Al_Zr near the a-ZrO2/a-Al2O3 interface, within a-ZrO2, 2.7 Å beyond interface 1, first shell of 8 O by TASK (remark: one site in one model; a metastable level in HSE06; not converged with the cell's size; the same calculation in HSE06 missed its lab check) → E(0/-1) − EV, with EV of amorphous ZrO2 0.38 eV
Ta2N (#162), Fe hopping between interstitial positions by r²SCAN (remark: not checked against measurements) → activation energy for migration within the (001) plane 1.45 eV, upper bound on the barrier to 3D long-range migration, Em 2.03 eV, highest saddle-point energy along the Fe diffusion path relative to bulk Fe 6.31 eV
amorphous In-Ga-Zn oxide (In:Ga:Zn = 1:2:1), O atom (bonded to 2 In and 1 Ga; to 1 In, 1 Ga and 1 Zn without the defect; 2.78 Å from the defect) at an O vacancy holding one H (charge +1; as H on metal; the missing O was bonded to 1 In and 2 Zn; nearest metals Zn at 1.9 Å, In at 1.9 Å, Zn at 1.9 Å, Ga at 3.5 Å and Ga at 3.7 Å) by LAK on r²SCAN geometries (remark: such values missed their lab check; a learned potential made the glass; includes a lasting rearrangement of the glass) → ¹⁷O quadrupolar coupling constant C_Q 4.20 MHz
β-Si3N4(0001) with 6.0 OH and 6.0 NH per nm², C atom (in C11H24HfN3; bonded to H, 2 C and Hf; one of 5 alike) of reacted HfCp(NMe2)3 (turned into C11H24HfN3 (with H from the slab, on O)), coverage 0.67 per nm² by HSE06 ΔSCF on r²SCAN+rVV10 geometries (remark: its lab check passed, but had no case like this; the surface is metastable, as it has a lower form; other products may be lower) → EB(C 1s) (adsorbate-free surface E_vac = 0, calibrated to one experimental line) 289.79 eV
clean m-HfO2(-111), C atom (in C2H6N; bonded to 3 H and N; one of 2 alike) of the adsorbed product of the step SiH(NMe2)3 → SiH(NMe2)2* + NMe2*, at a coverage of 0.76/nm² by PBEsol ΔSCF on r²SCAN+rVV10 geometries (remark: its lab check passed, but had no case like this; the product may have lower forms) → EB(C 1s) (adsorbate-free surface E_vac = 0, calibrated to one experimental line) 290.04 eV
amorphous Ga-Zn mixed oxide with a molar Ga-to-Zn ratio of 1:5, O atom (neighbours Ga at 1.79 Å (which has 4 O), Zn at 1.92 Å (4 O), Zn at 1.93 Å (4 O)), pristine, quenched model 2, 1 eV broadening, energies calibrated against the measured ZnO peak by r²SCAN with a full core hole (remark: not checked against measurements; a learned potential made the glass) → X-ray absorption cross-section σ at O K-edge peak 1 of 2 1.10 Mb, O K-edge absorption cross section at the 2nd of 2 peaks 0.44 Mb
Hf0.25Zr0.75O2:Gd (Pca2₁, 6.25% cation-site substitution, 1.56% of O sites vacant for charge balance), cell relaxed to zero stress, single Zr23Hf7Gd2O63 SQS, all units switched together through Pbcm, oxygen penetrating the cation planes by r²SCAN+rVV10 (remark: not checked against measurements) → polarisation switching barrier 135.0 meV per formula unit, E_reversed − E_initial (dopants fixed in place) 3.5 meV per formula unit, Psp (half the switching charge along c) 65.8 μC/cm2
Zn-doped AlP (F-43m, 7.6×10²⁰ cm⁻³, 3.12% of Al sites substituted), neutral dopants on a regular lattice, r2SCAN cell of the dopant-free crystal, SOC off by LAK on r²SCAN geometries (remark: the same calculation in HSE06 missed its lab check) → computed band-gap change ΔEg for jellium hole doping of the pure host to the same carrier concentration 0.025 eV, hole effective mass from the plasma frequency (undoped host in jellium, same p) 0.674 m_0, unscreened plasma energy Ep of the host crystal with the same hole density compensated by jellium instead of dopant ions 1.25 eV